Computed values

With r2SCAN on HSE06 geometries, we obtain for the copper-hafnium pair (Cu_i–Hf_Si) in α-quartz SiO2 (charge +2, spin 1/2, about C1 symmetry, nucleus: Hf with 4 O at 1.88 to 2.02 Å, part of the defect, 2.97 Å from the atom with the most spin) a spin density integrated over the atom's Voronoi cell of -0.004 electrons.
Calculations on the hydrogen-calcium pair (H_i–Ca_Al) in wurtzite AlN (space group #186) (charge 0, atom: N with 1 H at 1.02 Å, 3 Al at 1.93 to 1.94 Å and 1 Ca at 2.23 Å, 1.0 Å from the defect) with r2SCAN ΔSCF (remark: such values missed their lab check) yield a N 1s core-level shift relative to the perfect crystal of 1.31 eV, an initial-state contribution to the N 1s core-level shift relative to the perfect crystal of 1.04 eV and a final-state term of the N 1s CLS (referenced to the defect-free bulk) of 0.27 eV.
Calculations on P-doped GaAs (F-43m, 6.9×10²⁰ cm⁻³, 3.12% of As sites substituted) (non-SOC calculation, ordered array of neutral impurities, host at its undoped r2SCAN lattice constants) with LAK on r2SCAN geometries (remark: not checked against measurements) yield a scattering potential of the dopant for conduction electrons (product of cell volume and r.m.s. matrix element, wave vector change 0.96 Å⁻¹, 0.42 eV from the band edge) of 12 eV Å³.
Calculations on the reaction O-H* + Si2Cl6 → O-Si(SiCl3)Cl2* + HCl (first ligand exchange; SiCl3 = trichlorosilyl) on hydroxylated bixbyite In2O3(111), with 3.4 bridging OH per nm² (1.78 nm² cell) with rev-vdW-DF2//r2SCAN+rVV10 (remark: not checked against measurements; a more strongly bound state lies off this path) yield a binding energy before reaction (negative if bound) of -1.26 eV.
With r2SCAN, we obtain for Ge (Fd-3m) with V on 1.56% of the Ge sites (6.8×10²⁰ cm⁻³) (periodic array of neutral dopants, at the undoped r2SCAN lattice, no spin-orbit coupling, conduction band edge taken at L) (remark: not checked against measurements; the band edge that is followed isn't the host's outermost in this method) a calculated band gap of the pristine host of 0.448 eV.
With r2SCAN+rVV10 on r2SCAN geometries, we obtain for cleavage through a sheet of Pb on Ir sites in the (111) plane of cubic Ir (space group #225) (3.91 Pb atoms/nm² (1 per 4 primitive surface cells), charge-neutral supercell, cleaved between atomic layers 2.22 Å apart) (remark: not checked against measurements) a relaxed cleavage energy (sum over both faces) of 3.83 J m-2.
With r2SCAN molecular dynamics, we obtain for the recoil ejection of CuH from the surface of initially bare Cu(111), then modified (added H: 13.7 per nm²) (kick along the outward normal to the group CuH as a whole with ligands that it shared with its neighbours, which has 9 Cu-Cu, 2 Cu-H and 2 H-Cu bonds to the surface and whose Cu lies 0.79 Å below the highest atom, 0.66 nm² cell at 0 K, one trajectory after a recoil of 5.716 eV) an ejection angle from the surface normal as the Cu clears the surface of 0 deg, a lateral kinetic energy of the Cu atom as it clears the surface of 0.00 eV, a slab kinetic energy at the moment of Cu escape of 0.18 eV and a max atomic displacement (slab atoms, at the time of Cu escape) of 0.48 Å.
Calculations on the vacancy-carbon pair (V_Rh–C_i) in cubic RhSi (space group #198) (in a hole beside the vacant site) with r2SCAN yield a ΔV_rel, 216-site supercell of 8.2 Å³, a nearest defect atom–Si distance of 1.77 Å, a separation between the C defect and the vacancy center of 2.25 Å and a Bader charge of the C defect atom of -1.88 e.
Calculations on aqueous-phase Si–N bond breaking by NH3 in silicon nitride modeled by the Si(NH2)3-NH2 cluster (associative pathway, 3 additional explicit waters, etchant concentration 1 mol/L) with PBE0-D3(BJ)/SMD//B3LYP-D4 (remark: this method missed its lab check) yield a relative Gibbs energy of intermediate 3 (adduct, 25 °C, separated reactants = 0) of 50.7 kJ/mol and a Gibbs free energy of the product complex relative to the separated reactants at 25 °C of 3.2 kJ/mol.
Calculations on one impact of a neutral 15 eV Ar atom on bare Ge(100), with buckled dimers (p(2×2)) (incident along the normal, on a line that passes 1.00 Å from Ge 1.6 Å below the top and 1.57 Å from Ge 3.0 Å below the top, slab at 0 K, depths below the host's highest atom, negative above it) with r2SCAN molecular dynamics (remark: one trajectory, not a mean) yield a total kinetic energy of the slab atoms after 44 fs of 2.66 eV, a total kinetic energy of the slab atoms after 56.1 fs of 4.23 eV, a total kinetic energy of the slab atoms after 79.5 fs of 4.31 eV, a total kinetic energy of the slab atoms after 135.7 fs of 3.63 eV, a total kinetic energy of the slab atoms after 180.7 fs of 2.04 eV and a total kinetic energy of the slab atoms after 210.6 fs of 2.15 eV.
Calculations on the transition state of the gas-phase reaction MoH2Cp2 + Si(OH)(CH3)(OSiH3)2 → MoH(OSi(CH3)(OSiH3)2)Cp2 + H2 (singlet path; second reactant: a molecular model of a silanol beside a methyl; surface modeled: a low-k organosilicate) with ωB97X-D3(BJ) yield a breaking Mo–H bond length of 2.33 Å, a Mayer bond order of the breaking Mo–H bond of 0.24, a breaking H–O bond length of 1.73 Å, a Mayer bond order of the breaking H–O bond of 0.03, a Mo-O distance (forming bond) of 2.73 Å and a MBO(Mo···O) for the bond being formed of 0.17.
With RPBE ΔSCF on r2SCAN+rVV10 geometries, we obtain for an N atom (in C9H24N3Zr; bonded to 2 C and Zr; one of 2 alike) of reacted Zr(NEtMe)4 (split into C9H24N3Zr (on Mo and O) and C3H8N (on Mo)) on Mo(110), with half a layer of O in threefold hollows (2×1) (coverage 0.55 per nm²) (remark: its lab check passed, but had no case like this; other products may be lower) a N 1s BE (vs. E_F, one-point calibration to experiment) of 397.61 eV.
With RPBE//rev-vdW-DF2, we obtain for WCl6 on Si-terminated tetragonal WSi2(112) with 4.8 preadsorbed I atoms per nm² (in-plane cell area 1.24 nm²) (remark: the same calculation in rev-vdW-DF2 missed its lab check on clean surfaces; the layer rearranges into a higher form than its reference, and a lower one may exist) an E_ad (negative = bound) of 0.86 eV.
Calculations on the recoil ejection of H from the surface of bare p(2×2) buckled-dimer (100) surface of silicon modified by adding 6.8 HBr per square nanometer (outward normal impulse on the hydrogen atom, bound to 1 surface silicon atom and recessed 1.61 Å from the highest atom, recoil energy 4.032 eV, one trajectory in a 1.18 nm² cell at 0 K) with r2SCAN molecular dynamics yield an attractive force drawing H back to the surface after 31.17 fs of 0.01 eV/Å.
Calculations on the fluorine-hafnium pair (F_i–Hf_In) in monoclinic InGaZnO4 (space group #10) (cation-ordered structure, In site coordinated by 6 O, average distance 2.19 Å, total magnetic moment 0 μB for q = +2 and 1 μB for q = +1) with DD-r2SCAN (remark: the same atoms are lower as another defect; a lower electronic state was found; such values missed their lab check) yield a reorganisation energy λ for q = +2, starting at the q = +1 equilibrium geometry of 2.03 eV, a Huang–Rhys factor on the q = +2 potential energy surface, starting from the q = +1 structure of 42, an effective phonon frequency ħΩ for charge state +2 in the +2/+1 configuration coordinate diagram of 46 meV and an effective phonon frequency ħΩ for charge state +1 in the +2/+1 configuration coordinate diagram of 34 meV.
With optB88-vdW//rev-vdW-DF2, we obtain for AlI3 adsorbed on an Al3Sc(111) surface terminated by aluminum and scandium and already carrying 3.0 cyclopentadienyl ligands per square nanometer (in-plane cell area 2.03 nm²) (remark: the same calculation in rev-vdW-DF2 missed its lab check on clean surfaces; an adsorbed state may be short-lived; may include a further rebuilding of the surface) an E_ad (negative = bound) of -1.23 eV.
With r2SCAN+rVV10, we obtain for the reaction Si-O + H2S → Si-SH + H-O of one molecule with one Si-O bond in Si32P4O74 supercell representing PSG with Si/P = 8 (one site picked for a low TS, d(Si–O) = 1.63 Å, CN(attacked Si) = 4 O, CN(leaving O) = 2 Si, θ(Si–O–Si) = 127°, pre-reactive complex) (remark: the glass is a bond-switching model) a Si–O distance (attacked atom to leaving atom) of 1.63 Å, a distance of the molecule's sulfur atom from the attacked silicon atom of 4.25 Å, a distance d(S–H) between the molecule's S and the H being transferred of 1.34 Å and an interatomic distance between the departing O and the migrating H of 2.51 Å.
With r2SCAN+rVV10//rev-vdW-DF2, we obtain for CH3CH(a) → CH3C(a) + H(a) on RuAl(110)-Al/Ru (remark: not checked against measurements; the slab's lower magnetic state isn't used) a reaction energy at infinite separation of the adsorbed species of -0.92 eV.
With r2SCAN, we obtain for an O atom (bonded to 3 In; to 4 In without the defect; 3.88 Å from the defect) at interstitial H (charge -1; as a hydroxyl; nearest metals In at 2.6 Å, Ga at 2.6 Å, In at 2.6 Å, In at 2.6 Å and Ga at 2.9 Å) in amorphous indium gallium zinc oxide with an atomic ratio of In:Ga:Zn = 3:2:1 (remark: not checked against measurements; a learned potential made the glass; it may ionize in a larger cell; metals trap two of the electrons, and in HSE06 such forms are almost never as stable as charge +1; without the cell's charged background, about 0.2 eV higher per unit of positive charge; with the core hole its sign may differ) an initial-state O 1s core-level shift (CLS) from the mean O binding energy in the defect-free film of -0.46 eV and an initial-state contribution to the O 1s binding energy shift, referenced to the same atom with no defect present of -0.04 eV.
Calculations on a slab model of the tetragonal Hf0.5Zr0.5O2 (101) surface (P42/nmc, free-standing, 6 cation layers) (3.6 × 3.6 × 5.2 Å indexing cell, Hf,Zr alternating planes, bare, 1 Ca_Hf with 1 V_O per 45 Å² cell, dopants in the sub-surface cation layer) with one-shot HSE06 on r2SCAN+rVV10 orbitals and geometries (remark: not checked against measurements; the doped film is only metastable) yield a Ca solution energy with rock-salt CaO as the Ca source and monoclinic HfO2 as the sink of -1.108 eV per Ca.
Calculations on the band of the O-H stretch of weakly hydrogen-bonded OH bonded to two Al (one mode per cell) at the reacting site after the step O-H* + MoOCl4 → O-MoOCl3* + HCl on hydroxylated alpha-Al2O3 (0001) carrying 15.3 × 10¹⁴ bridging OH/cm² (in-plane cell area of 1.4 nm²) with PBEsol (remark: not checked against measurements; the product may have lower forms) yield an out-of-plane IR intensity per cell of 82 km/mol.
Calculations on a gold substitutional on zirconium (AuZr) in monoclinic ZrO2 (charge -2, spin 1/2, about C1 symmetry, nucleus: O with 2 Zr at 1.98 to 2.12 Å and 1 Au at 2.06 Å, 2.06 Å from the atom with the most spin) with HSE06 yield an oxygen-17 hyperfine interaction tensor eigenvalue closest to zero of -45.7 MHz, an intermediate-magnitude principal value of the ¹⁷O hyperfine tensor of -45.9 MHz, a ¹⁷O HFC principal value A_ii (greatest in magnitude) of -89.7 MHz and a core contribution to the ¹⁷O Fermi contact term of 11.6 MHz.
With one-shot HSE06 on r2SCAN+rVV10 orbitals and geometries, we obtain for a free-standing (001) film of 6 cation layers cut from monoclinic (P21/c) Hf0.5Zr0.5O2 (Hf and Zr in alternate planes, 2×1 cell, bare, doped with 2 Sc for Hf and 1 O vacancy per 53 Å² cell, dopants in the middle layers) (remark: not checked against measurements) a Sc incorporation energy from bixbyite Sc2O3 with monoclinic HfO2 formed of 0.700 eV per Sc.
Calculations on O trapped at a vacancy of C in cubic ZrC (space group #225) (O coordination: 6 Zr, incl. E_f(V_C) vs. elemental C, O source: H2O, H2 released) with PBEsol on rescaled r2SCAN geometries (remark: not checked against measurements) yield an energy of solution ΔE_sol (ZPE not included) of -1.92 eV and a dissolution energy with r2SCAN zero-point correction of -2.15 eV.
Calculations on cubic NbN (space group #225) ([111] tensile test at a constant confining pressure of 4 GPa, other stresses relaxed, stress and strain measured from the hydrostatically compressed state) with r2SCAN (remark: in r2SCAN the structure is unstable, or nearly so, even before it's strained) yield a min. Nb-N distance at max. stress (neighbors defined at zero strain) of 2.53 Å and a largest separation of initially neighbouring niobium and nitrogen atoms at the highest stress reached of 2.53 Å.
With HSE06 on r2SCAN+rVV10 geometries, we obtain for 2H-WS2 (P63/mmc) with Si on 2.08% of the S sites (7.7×10²⁰ cm⁻³) (bulk layered crystal, periodic array of neutral dopants, at the undoped r2SCAN+rVV10 lattice, no spin-orbit coupling) (remark: not checked against measurements) an E_C(doped) − E_C(undoped) with the host cores aligned of 0.017 eV, a band-unfolding weight of the CBM state of 96 % and an atom-projected weight of Si at the conduction band edge E_C of 0.2 %.
With HSE06, we obtain for C at an interstitial site near the interface between (0001)-oriented 4H-SiC and its Al2O3 overlayer (1.7 Å into the 4H-SiC from interface 2, the C face, (000-1), of 4H-SiC against Al2O3, bonded to 2 C at charge +2, bonded to 2 C + 1 Si at charge -2) (remark: one site in one model; a metastable level; includes a wider rearrangement of the stack; the defect moves or rebonds away from this site; not converged with the cell's size; this method missed its lab check) a (+2/+1) charge transition level above the VBM of 4H-SiC of 1.37 eV, a +2/+1 ionization level below the CBM of 4H-SiC of 1.77 eV, a thermodynamic charge-state transition energy (+2/+1) measured from the valence band top of amorphous Al2O3 of 3.85 eV, a (+2/+1) charge transition level below the CBM of amorphous Al2O3 of 1.59 eV, a (+1/0) charge transition level above the VBM of 4H-SiC of 0.85 eV and a +1/0 ionization level below the CBM of 4H-SiC of 2.28 eV.
With ωB97X-D3(BJ), we obtain for the transition state of the gas-phase ligand exchange Ni(CH2CHCH2)Cp + SiF4 → NiCpF + SiF3CH2CHCH2 (singlet path, step 2 of 2) (remark: spin-contaminated) a magnitude of ν_imag of 55 cm^-1, a Hirshfeld fragment charge (first reactant) of 0.32 e and an absolute net spin population of the first-reactant fragment of 0.02.
With HISS, we obtain for oxygen vacancy near the interface of silicon (001) with Si2N2O (d = 4.5 Å into a-Si2N2O from interface 1, 2 Si nearest neighbors, E_F − E_V(Si) = 0, O2-molecule chemical potential) (remark: one site in one model; not checked against measurements) an E_f (q = 0) of 4.87 eV.
Calculations on SiHCl3 adsorbed on GaN(0001) with NH2 on 3/4 of the top Ga atoms and NH3 on the remaining 1/4 (not dissociated, surface concentration 0.95E14 cm-2) with ωB97M-V//r2SCAN+rVV10 (remark: not checked against measurements; the slab has an unscreened polarization field) yield an energy of adsorption, negative when adsorption is favorable of -0.43 eV.
With r2SCAN with semicore states, we obtain for the 60 Ga atoms in a-In-Ga-O (cation ratio In:Ga = 1:5) (quenched, defect-free, sample ID 6) (remark: such values missed their lab check; a learned potential made the glass) a ⁷¹Ga C_Q magnitude averaged over all sites of 17.1 MHz, a magnitude of the ⁷¹Ga quadrupole coupling constant C_Q averaged over the 41 atoms with 4 O nearest neighbors of 17.6 MHz and a magnitude of the ⁷¹Ga quadrupole coupling constant C_Q averaged over the 19 atoms with 5 O nearest neighbors of 16.0 MHz.
With RPBE ΔSCF on r2SCAN+rVV10 geometries, we obtain for a Cl atom (bonded to Si) of intact adsorbed SiHCl3 on clean Al(111) (surface concentration Γ = 0.91 nm⁻²) (remark: its lab check passed, but had no case like this; partly dissociated, with a bond stretched by over 18%; at best metastable, as a reacted form is lower; a charge-transfer final state, so the main line may lie higher) a Cl 2p3/2 BE (vs. E_F, one-point calibration to experiment) of 199.19 eV.